transition-state theory on rev-vdW-DF2//r2SCAN+rVV10 gives the reaction Ru(tmm)(CO)3 → Ru(tmm)(CO)2* + CO (Ru(tmm)(CO)3 = tricarbonyl(trimethylenemethane)ruthenium) at a full inhibitor layer of octylphosphonic acid (bound by OctPO3H2 + OH* → PC8H18O3* + H2O; 4.1 per nm²) on non-crystalline SiO₂ with 4.1 surface OH groups per square nanometer (1.45 nm² slab cell, gas phase at 10 Pa) (remark: not checked against measurements; from a constrained structure, not a true saddle; one patch of a glass that a learned potential made; the slab has a lower form; with estimated vibrations) a log10 of the first-order rate constant for reaction of the adsorbed species, in s⁻¹, at 250 °C of -51.2.
r2SCAN+rVV10 gives the reaction Ru(tmm)(CO)3 → C7H5O3Ru* + H* (by C-H scission, on the surface's metal atoms; Ru(tmm)(CO)3 = tricarbonyl(trimethylenemethane)ruthenium) at a full inhibitor layer of aniline (bound by aniline → C6H6N* + ½ H2; 4.0 per nm²) on Ru(0001), with a quarter layer of O in hcp hollows (2×2) (1.76 nm² cell) (remark: not checked against measurements; includes a rearrangement of the surface; the inhibitors move aside, over an unknown barrier) a ΔE_r for forming the adsorbed products from the non-interacting reactants of 1.42 eV.
transition-state theory on HSE06-D3(BJ)//r2SCAN+rVV10 predicts that the reaction HfCl4 → HfCl3* + Cl* at a full inhibitor layer of 1,2,4-triazole (bound by triazole + OH* → C2H2N3* + H2O; 4.2 per nm²), less one molecule per cell, on non-crystalline HfO₂ with 6.7 surface OH groups per square nanometer (1.19 nm² slab cell, gas phase at 10 Pa) (remark: not checked against measurements; an unconfirmed saddle; one patch of a glass that a learned potential made; the product can fall back, so it assumes a further step that takes 1 s; with estimated vibrations) has a log10(r_net / s⁻¹) per site at 150 °C, competing reactions neglected of -0.1, a log10(r_net / s⁻¹) per site at 250 °C, competing reactions neglected of 0.4 and a log10(r_net / s⁻¹) per site at 350 °C, competing reactions neglected of -0.9.
transition-state theory on r2SCAN+rVV10 predicts that the reaction Ru(EtCp)2 → C14H17Ru* + H* (by C-H scission; Ru(EtCp)2 = bis(ethylcyclopentadienyl)ruthenium) at a full inhibitor layer of octylphosphonic acid (bound by OctPO3H2 → PC8H18O3* + ½ H2; 5.4 per nm²) on bare Cu(111) (1.48 nm² cell, gas at 10 Pa) (remark: not checked against measurements; a surface atom is drawn up, over an unknown barrier; from a constrained structure, not a true saddle; the final products' energy is unknown; the inhibitors move aside, over an unknown barrier; with estimated vibrations) has a log10(r_net / s⁻¹) per site at 150 °C, competing reactions neglected of -74.9, a log10(r_net / s⁻¹) per site at 250 °C, competing reactions neglected of -60.7 and a log10(r_net / s⁻¹) per site at 350 °C, competing reactions neglected of -51.0.
transition-state theory on r2SCAN+rVV10 gives the reaction MoO2Cl2 → MoO2Cl2* (between the inhibitors) at a full inhibitor layer of isopropanol (bound by iPrOH → C3H7O* + ½ H2; 5.0 per nm²), less one molecule per cell, on pristine (100) surface of TiN (1.78 nm² slab cell, gas phase at 10 Pa) (remark: not checked against measurements; a lower path may exist; from a constrained structure, not a true saddle; the top may be a constrained point on the way into the layer; with estimated vibrations) a log10(r_net / s⁻¹) per site at 250 °C, competing reactions neglected of 2.6, a log10(r_net / s⁻¹) per site at 400 °C, competing reactions neglected of 4.1 and a log10(r_net / s⁻¹) per site at 550 °C, competing reactions neglected of 3.8.
transition-state theory on optB88-vdW//r2SCAN+rVV10 gives the reaction Hf(NMe2)4 → Hf(NMe2)3* + NMe2* (Hf(NMe2)4 = tetrakis(dimethylamido)hafnium) at a full inhibitor layer of phenol (bound by phenol → C6H5O* + ½ H2; 2.7 per nm²) on clean W(110) (1.48 nm² slab cell, gas phase at 10 Pa) (remark: not checked against measurements; with estimated vibrations) a log10 of the first-order rate constant for reaction of the adsorbed species, in s⁻¹, at 250 °C of -6.2.